DFT results

LC-ωPBE-D3(BJ)/SMD//B3LYP-D4 gives the attack of aqueous F⁻, accompanied by NH₄⁺, on SiO₂ (modeled by the Si(OSiH₃)(OH)₂-OSiH₃ cluster) with rupture of the Si–O bond (explicit solvation by 3 extra waters, 1 molar etchant in preassociated form, associative channel) (remark: this method missed its lab check) a Gibbs energy of the reactant complex relative to the separated reactants (25 °C) of 14.8 kJ/mol, a Gibbs energy of the first transition state relative to the separated reactants (Si-F forms, 25 °C) of 42.4 kJ/mol, a Gibbs energy of the intermediate relative to the separated reactants (adduct, 25 °C) of 30.6 kJ/mol, a Gibbs energy of the second transition state relative to the separated reactants (Si-O breaks, 25 °C) of 71.4 kJ/mol and a Gibbs energy of the product complex relative to the separated reactants (25 °C) of 38.3 kJ/mol.
ωB97M-V/SMD//B3LYP-D4 predicts that H₃O⁺-assisted hydrolysis of Ga(OH)₂(H₂O)–OGa(OH)₂(H₂O) (a cluster mimicking Ga₂O₃) at the Ga–O bond in water (3 additional explicit water molecules, 1 M etchant, hydrolysis) (remark: this method missed its lab check; includes the metal's uptake of water; the metal may hold too few waters; forms with a further bridge, which can be much lower, were left out) has a Gibbs energy of the reactant complex relative to the separated reactants (25 °C) of -16.0 kJ/mol, a Gibbs energy of the transition state relative to the separated reactants (Ga-O breaks, 25 °C) of 20.7 kJ/mol and a Gibbs energy of the product complex relative to the separated reactants (25 °C) of 0.0 kJ/mol.
LC-ωPBE-D3(BJ)/SMD//B3LYP-D4 gives the aqueous cleavage of the Si-N bond of Si(NH2)3-NHSi(OH)3 (a cluster model of silicon nitride) by HF with H3O⁺ (3 further explicit waters, etchant at 1 mol/L, its parts already together, associative path) (remark: this method missed its lab check) a Gibbs energy of the reactant complex relative to the separated reactants (25 °C) of -38.4 kJ/mol, a Gibbs energy of the first transition state relative to the separated reactants (Si-F forms, 25 °C) of -30.1 kJ/mol, a Gibbs energy of the first intermediate relative to the separated reactants (adduct, 25 °C) of -118.7 kJ/mol, a Gibbs energy of the second transition state relative to the separated reactants (Si-O forms, 25 °C) of -66.6 kJ/mol, a Gibbs energy of the second intermediate relative to the separated reactants (adduct, 25 °C) of -79.6 kJ/mol and a Gibbs energy of the third intermediate relative to the separated reactants (adduct, 25 °C) of -98.7 kJ/mol.
ωB97M-V/SMD//B3LYP-D4 gives the aqueous-phase reaction of H₂F₃⁻ with Si(SiH₃)₂(OH)-SiH₃ (Si cluster model) that breaks the Si-Si bond (associative pathway, 3 additional explicit waters, etchant concentration 1 mol/L) (remark: this method missed its lab check) a Gibbs energy of the reactant complex relative to the separated reactants (25 °C) of 19.4 kJ/mol, a Gibbs energy of the first transition state relative to the separated reactants (Si-F forms and 2 H transfers, 25 °C) of 56.2 kJ/mol, a Gibbs energy of the first intermediate relative to the separated reactants (adduct, 25 °C) of 41.2 kJ/mol, a Gibbs energy of the second transition state relative to the separated reactants (Si-Si breaks and H transfer, 25 °C) of 77.0 kJ/mol, a Gibbs energy of the second intermediate relative to the separated reactants (with the bond broken and a new group on the center, 25 °C) of 67.6 kJ/mol and a Gibbs energy of the product complex relative to the separated reactants (25 °C) of -79.0 kJ/mol.
PBE0-D3(BJ)/SMD//B3LYP-D4 gives the aqueous cleavage of the Si-C bond of SiF-CH2 at a corner of the cage Si4(CH2)6, whose other corners bear H (a cluster model of SiC) by acid hydrolysis with H3O⁺ (direct mechanism with no adduct intermediate, 3 additional explicit waters, etchant concentration 1 mol/L) (remark: this method missed its lab check; probably too high, as the hydronium must stay beside the bond) a Gibbs energy of the reactant complex relative to the separated reactants (25 °C) of 30.9 kJ/mol, a Gibbs energy of the transition state relative to the separated reactants (Si-O forms, Si-C breaks and 4 H transfers, 25 °C) of 187.9 kJ/mol and a Gibbs energy of the product complex relative to the separated reactants (25 °C) of -26.5 kJ/mol.
PBE0-D3(BJ)/SMD//B3LYP-D4 gives the aqueous SiH₂(SiH₃)–Cl + H2O reaction (Si–Cl cleavage, cluster model of Si following a halogen etch) (associative route in pure H₂O, 3 explicit waters in addition to the reactants) (remark: this method missed its lab check) a Gibbs energy of the reactant complex relative to the separated reactants (25 °C) of 20.4 kJ/mol, a Gibbs energy of the intermediate relative to the separated reactants (adduct, 25 °C) of 16.4 kJ/mol, a Gibbs energy of the second transition state relative to the separated reactants (Si-Cl breaks and 2 H transfers, 25 °C) of 19.1 kJ/mol and a Gibbs energy of the product complex relative to the separated reactants (25 °C) of -2.8 kJ/mol.
DLPNO-CCSD(T)/CBS//B3LYP-D4 plus ωB97M-V/SMD solvation gives the aqueous-phase reaction of HF₂⁻ with SiH₂(OH)-SiF₃ (Si cluster model) that breaks the Si-Si bond (associative pathway, 3 additional explicit waters, etchant concentration 1 mol/L) (remark: this method missed its lab check) a Gibbs energy of the reactant complex relative to the separated reactants (25 °C) of 11.2 kJ/mol, a Gibbs energy of the first transition state relative to the separated reactants (Si-F forms, 25 °C) of 28.4 kJ/mol, a Gibbs energy of the first intermediate relative to the separated reactants (adduct, 25 °C) of 9.6 kJ/mol, a Gibbs energy of the second transition state relative to the separated reactants (Si-Si breaks, 25 °C) of 24.8 kJ/mol, a Gibbs energy of the second intermediate relative to the separated reactants (with the bond broken and a new group on the center, 25 °C) of 13.3 kJ/mol and a Gibbs energy of the third transition state relative to the separated reactants (Si-F forms and H transfer, 25 °C) of 33.6 kJ/mol.
DLPNO-CCSD(T)/CBS//B3LYP-D4 plus ωB97M-V/SMD solvation gives Si–N bond cleavage in the silicon nitride cluster model SiF₃-NHSiH₃ by F⁻ with NH₄⁺ in aqueous solution (explicit solvation by 3 extra waters, 1 molar etchant in preassociated form, associative channel) (remark: this method missed its lab check) a Gibbs energy of the reactant complex relative to the separated reactants (25 °C) of 19.4 kJ/mol, a Gibbs energy of the first transition state relative to the separated reactants (Si-F forms, 25 °C) of 21.2 kJ/mol, a Gibbs energy of the first intermediate relative to the separated reactants (adduct, 25 °C) of -28.5 kJ/mol, a Gibbs energy of the second intermediate relative to the separated reactants (adduct, 25 °C) of 13.8 kJ/mol, a Gibbs energy of the third transition state relative to the separated reactants (H transfer, 25 °C) of 14.9 kJ/mol and a Gibbs energy of the third intermediate relative to the separated reactants (adduct, 25 °C) of -21.1 kJ/mol.
ωB97M-V/SMD//B3LYP-D4 predicts that the aqueous cleavage of the B-N bond of B(OH)2-NHBH2 (a cluster model of boron nitride) by HF with H3O⁺ (3 further explicit waters, etchant at 1 mol/L, its parts already together, associative path) (remark: this method missed its lab check) has a Gibbs energy of the reactant complex relative to the separated reactants (25 °C) of 22.8 kJ/mol, a Gibbs energy of the first transition state relative to the separated reactants (B-F forms and H transfer, 25 °C) of 59.5 kJ/mol, a Gibbs energy of the first intermediate relative to the separated reactants (adduct, 25 °C) of 39.2 kJ/mol, a Gibbs energy of the second intermediate relative to the separated reactants (adduct, 25 °C) of 17.6 kJ/mol, a Gibbs energy of the third transition state relative to the separated reactants (H transfer, 25 °C) of 52.7 kJ/mol and a Gibbs energy of the third intermediate relative to the separated reactants (adduct, 25 °C) of 32.8 kJ/mol.
ωB97M-V/SMD//B3LYP-D4 gives the aqueous cleavage of the Si-O bond of Si(OSiH3)F2-OSiH3 (a cluster model of SiO2) by NH2OH (by its O) (3 further explicit waters, etchant at 1 mol/L, associative path) (remark: this method missed its lab check) a Gibbs energy of the reactant complex relative to the separated reactants (25 °C) of 24.2 kJ/mol, a Gibbs energy of the first transition state relative to the separated reactants (Si-O forms, 25 °C) of 35.5 kJ/mol, a Gibbs energy of the first intermediate relative to the separated reactants (adduct, 25 °C) of 2.0 kJ/mol, a Gibbs energy of the second transition state relative to the separated reactants (Si-O forms, 25 °C) of 21.9 kJ/mol, a Gibbs energy of the second intermediate relative to the separated reactants (adduct, 25 °C) of 17.3 kJ/mol and a Gibbs energy of the third transition state relative to the separated reactants (3 H transfers, 25 °C) of 49.5 kJ/mol.
PBE0-D3(BJ)/SMD//B3LYP-D4 predicts that the aqueous cleavage of the Si-O bond of Si(C2H5)(OH)2-OSiH3 (a cluster model of a low-k film or a silane's monolayer) by acid hydrolysis with H3O⁺ (3 further explicit waters, etchant at 1 mol/L, associative path) (remark: this method missed its lab check; probably too high, as the hydronium must stay beside the bond) has a Gibbs energy of the reactant complex relative to the separated reactants (25 °C) of 26.0 kJ/mol, a Gibbs energy of the first transition state relative to the separated reactants (Si-O forms and 2 H transfers, 25 °C) of 91.3 kJ/mol, a Gibbs energy of the intermediate relative to the separated reactants (adduct, 25 °C) of 90.1 kJ/mol, a Gibbs energy of the second transition state relative to the separated reactants (Si-O breaks and H transfer, 25 °C) of 90.1 kJ/mol and a Gibbs energy of the product complex relative to the separated reactants (25 °C) of 46.0 kJ/mol.
PBE0-D3(BJ)/SMD//B3LYP-D4 gives NH₃-promoted Si–N hydrolysis of the silicon nitride model cluster Si(NH₂)₂F-NHSiH₃ in water (associative pathway, 3 additional explicit waters, etchant concentration 1 mol/L) (remark: this method missed its lab check) a Gibbs energy of the reactant complex relative to the separated reactants (25 °C) of 22.3 kJ/mol, a Gibbs energy of the first transition state relative to the separated reactants (Si-O forms and H transfer, 25 °C) of 46.6 kJ/mol, a Gibbs energy of the first intermediate relative to the separated reactants (adduct, 25 °C) of 20.3 kJ/mol, a Gibbs energy of the second intermediate relative to the separated reactants (adduct, 25 °C) of -20.0 kJ/mol, a Gibbs energy of the third intermediate relative to the separated reactants (adduct, 25 °C) of -1.5 kJ/mol and a Gibbs energy of the fourth transition state relative to the separated reactants (H transfer, 25 °C) of 24.6 kJ/mol.
ωB97M-V/C-PCM//B3LYP-D4 predicts that Si–Si backbond rupture by HF₂⁻ in an aqueous medium at a Si(100) site modeled as SiH(OH)-Si on an edge of a Si10 cage with H termination (associative pathway, 3 additional explicit waters, etchant concentration 1 mol/L) (remark: this method missed its lab check) has a Gibbs energy of the reactant complex relative to the separated reactants (25 °C) of 22.0 kJ/mol, a Gibbs energy of the first transition state relative to the separated reactants (Si-F forms and 2 H transfers, 25 °C) of 53.3 kJ/mol, a Gibbs energy of the first intermediate relative to the separated reactants (adduct, 25 °C) of 38.1 kJ/mol, a Gibbs energy of the second intermediate relative to the separated reactants (with the bond broken and a new group on the center, 25 °C) of 36.2 kJ/mol, a Gibbs energy of the third transition state relative to the separated reactants (H transfer, 25 °C) of 46.6 kJ/mol and a Gibbs energy of the product complex relative to the separated reactants (25 °C) of -84.5 kJ/mol.
r2SCAN-D4/SMD//B3LYP-D4 gives the Si–Si bond-breaking reaction of NH₄⁺/F⁻ with Si(SiH₃)₂(OH)-SiH₃, a cluster model for silicon, in water (explicit solvation by 3 extra waters, 1 molar etchant in preassociated form, associative channel) (remark: this method missed its lab check) a Gibbs energy of the reactant complex relative to the separated reactants (25 °C) of 14.3 kJ/mol, a Gibbs energy of the first transition state relative to the separated reactants (Si-F forms, 25 °C) of 49.3 kJ/mol, a Gibbs energy of the first intermediate relative to the separated reactants (adduct, 25 °C) of 41.8 kJ/mol, a Gibbs energy of the second intermediate relative to the separated reactants (with the bond broken and a new group on the center, 25 °C) of 65.4 kJ/mol and a Gibbs energy of the product complex relative to the separated reactants (25 °C) of -58.9 kJ/mol.
PBE0-D3(BJ)/SMD//B3LYP-D4 gives the cleavage of the Ga–O bond by aqueous H₂PO₄⁻ in the Ga(OH)₂(H₂O)-OGa(OH)₂(H₂O) cluster model of Ga₂O₃ (3 additional explicit H₂O, etchant at 1 mol L⁻¹, path starting with binding of the new group at the metal center) (remark: this method missed its lab check; includes the metal's uptake of water; the metal may hold too few waters; forms with a further bridge, which can be much lower, were left out) a Gibbs energy of the reactant complex relative to the separated reactants (25 °C) of -30.2 kJ/mol, a Gibbs energy of the first transition state relative to the separated reactants (Ga-O forms, 25 °C) of -0.6 kJ/mol, a Gibbs energy of the intermediate relative to the separated reactants (with the bond whole and a new group other than water on the metal, 25 °C) of -45.0 kJ/mol, a Gibbs energy of the second transition state relative to the separated reactants (Ga-O breaks, 25 °C) of -20.0 kJ/mol and a Gibbs energy of the product complex relative to the separated reactants (25 °C) of -27.1 kJ/mol.
PBE0-D3(BJ)/SMD//B3LYP-D4 gives Si-H bond cleavage in SiH(SiH₃)₂-H (Si cluster model) by aqueous NH₃ (direct mechanism with no adduct intermediate, 3 additional explicit waters, etchant concentration 1 mol/L) (remark: this method missed its lab check) a Gibbs energy of the reactant complex relative to the separated reactants (25 °C) of 28.1 kJ/mol, a Gibbs energy of the intermediate relative to the separated reactants (with the bond broken and a new group on the center, 25 °C) of 142.8 kJ/mol and a Gibbs energy of the product complex relative to the separated reactants (25 °C) of 22.2 kJ/mol.
ωB97M-V/C-PCM//B3LYP-D4 predicts that Si–N bond cleavage in Si(NH₂)₂F-NHSiH₃ (silicon nitride cluster model) via acid hydrolysis with aqueous H₃O⁺ (1 further explicit water, etchant at 1 mol/L, associative path) (remark: this method missed its lab check; with so few waters the separated reactants lie too high, so the etchant seems too reactive) has a Gibbs energy of the reactant complex relative to the separated reactants (25 °C) of -30.8 kJ/mol, a Gibbs energy of the first transition state relative to the separated reactants (Si-O forms, 25 °C) of -29.1 kJ/mol, a Gibbs energy of the first intermediate relative to the separated reactants (adduct, 25 °C) of -44.5 kJ/mol, a Gibbs energy of the second transition state relative to the separated reactants (2 H transfers, 25 °C) of -17.4 kJ/mol, a Gibbs energy of the second intermediate relative to the separated reactants (adduct, 25 °C) of -107.3 kJ/mol and a Gibbs energy of the third transition state relative to the separated reactants (Si-O forms and H transfer, 25 °C) of -32.6 kJ/mol.
r2SCAN-D4/SMD//B3LYP-D4 predicts that the rupture of the Ge–N linkage of Ge(OH)₃-NH₂, a molecular model of the oxidised germanium nitride surface, by the F⁻ anion in aqueous medium (associative pathway, 3 additional explicit waters, etchant concentration 1 mol/L) (remark: this method missed its lab check) has a Gibbs energy of the reactant complex relative to the separated reactants (25 °C) of 7.8 kJ/mol, a Gibbs energy of the first transition state relative to the separated reactants (Ge-F forms, 25 °C) of 21.5 kJ/mol, a Gibbs energy of the first intermediate relative to the separated reactants (adduct, 25 °C) of 4.1 kJ/mol, a Gibbs energy of the second transition state relative to the separated reactants (H transfer, 25 °C) of 18.2 kJ/mol, a Gibbs energy of the second intermediate relative to the separated reactants (adduct, 25 °C) of 12.4 kJ/mol and a Gibbs energy of the third transition state relative to the separated reactants (H transfer, 25 °C) of 10.9 kJ/mol.
DLPNO-CCSD(T)/CBS//B3LYP-D4 plus ωB97M-V/SMD solvation predicts that the aqueous oxidation of the Si-Si bond of Si(OH)3-SiH3 (a cluster model of silicon) by peracetic acid (3 further explicit waters, etchant at 1 mol/L, multistep oxidation) (remark: this method missed its lab check) has a Gibbs energy of the reactant complex relative to the separated reactants (25 °C) of 14.7 kJ/mol, a Gibbs energy of the first transition state relative to the separated reactants (Si-O forms, 25 °C) of 94.6 kJ/mol, a Gibbs energy of the intermediate relative to the separated reactants (adduct, 25 °C) of 68.1 kJ/mol, a Gibbs energy of the second transition state relative to the separated reactants (Si-O forms, Si-Si breaks and O-O breaks, 25 °C) of 76.3 kJ/mol and a Gibbs energy of the product complex relative to the separated reactants (25 °C) of -546.9 kJ/mol.
PBE0-D3(BJ)/SMD//B3LYP-D4 predicts that the aqueous cleavage of the Si-O bond of Si(OH)2F-OSiH3 (a cluster model of SiO2) by HF2⁻ (3 further explicit waters, etchant at 1 mol/L, associative path) (remark: this method missed its lab check) has a Gibbs energy of the reactant complex relative to the separated reactants (25 °C) of 3.1 kJ/mol, a Gibbs energy of the first transition state relative to the separated reactants (Si-F forms, 25 °C) of 31.7 kJ/mol, a Gibbs energy of the intermediate relative to the separated reactants (adduct, 25 °C) of 8.4 kJ/mol, a Gibbs energy of the second transition state relative to the separated reactants (Si-O breaks and H transfer, 25 °C) of 43.4 kJ/mol and a Gibbs energy of the product complex relative to the separated reactants (25 °C) of 5.1 kJ/mol.
r2SCAN-D4/SMD//B3LYP-D4 predicts that the aqueous cleavage of the Si-O bond of Si(OH)2(O⁻)-OSiH3 (a cluster model of SiO2 in an alkali) by HF (associative pathway, 3 additional explicit waters, etchant concentration 1 mol/L) (remark: this method missed its lab check) has a Gibbs energy of the reactant complex relative to the separated reactants (25 °C) of -53.0 kJ/mol, a Gibbs energy of the first transition state relative to the separated reactants (Si-F forms, 25 °C) of -29.3 kJ/mol, a Gibbs energy of the intermediate relative to the separated reactants (adduct, 25 °C) of -36.7 kJ/mol, a Gibbs energy of the second transition state relative to the separated reactants (Si-O breaks, 25 °C) of -8.5 kJ/mol and a Gibbs energy of the product complex relative to the separated reactants (25 °C) of -48.5 kJ/mol.
r2SCAN-D4/SMD//B3LYP-D4 predicts that the aqueous reaction of water with the SiCN model cluster Si(NH₂)₃-CH₂SiH₃ that breaks the Si–C bond (associative route in pure H₂O, 3 explicit waters in addition to the reactants) (remark: this method missed its lab check) has a Gibbs energy of the reactant complex relative to the separated reactants (25 °C) of 0.6 kJ/mol, a Gibbs energy of the first transition state relative to the separated reactants (Si-O forms, 25 °C) of 62.5 kJ/mol, a Gibbs energy of the first intermediate relative to the separated reactants (adduct, 25 °C) of -14.1 kJ/mol, a Gibbs energy of the second transition state relative to the separated reactants (Si-O forms and 2 H transfers, 25 °C) of 69.2 kJ/mol, a Gibbs energy of the second intermediate relative to the separated reactants (adduct, 25 °C) of 1.5 kJ/mol and a Gibbs energy of the third transition state relative to the separated reactants (Si-C breaks and H transfer, 25 °C) of 90.6 kJ/mol.
PBE0-D3(BJ)/SMD//B3LYP-D4 predicts that the aqueous cleavage of the Ge-O bond of Ge(OH)3-OSiH3 (a cluster model of SiGe's oxide) by H2O2 (keeping its O-O bond) (associative pathway, 3 additional explicit waters, etchant concentration 1 mol/L) (remark: this method missed its lab check) has a Gibbs energy of the reactant complex relative to the separated reactants (25 °C) of 17.5 kJ/mol, a Gibbs energy of the first transition state relative to the separated reactants (Ge-O forms and H transfer, 25 °C) of 49.3 kJ/mol, a Gibbs energy of the intermediate relative to the separated reactants (adduct, 25 °C) of 46.0 kJ/mol, a Gibbs energy of the second transition state relative to the separated reactants (Ge-O breaks and H transfer, 25 °C) of 70.1 kJ/mol and a Gibbs energy of the product complex relative to the separated reactants (25 °C) of 35.7 kJ/mol.
ωB97M-V/SMD//B3LYP-D4 predicts that H₃PO₄-promoted Si–N hydrolysis of the silicon nitride model cluster Si(NHSiH₃)₂(NH₂)-NHSiH₃ in water (associative pathway, 3 additional explicit waters, etchant concentration 1 mol/L) (remark: this method missed its lab check) has a Gibbs energy of the reactant complex relative to the separated reactants (25 °C) of -0.4 kJ/mol, a Gibbs energy of the first transition state relative to the separated reactants (Si-O forms, 25 °C) of 32.6 kJ/mol, a Gibbs energy of the first intermediate relative to the separated reactants (adduct, 25 °C) of 18.0 kJ/mol, a Gibbs energy of the second transition state relative to the separated reactants (2 H transfers, 25 °C) of 29.9 kJ/mol, a Gibbs energy of the second intermediate relative to the separated reactants (adduct, 25 °C) of -10.2 kJ/mol and a Gibbs energy of the third transition state relative to the separated reactants (Si-N breaks, 25 °C) of -6.3 kJ/mol.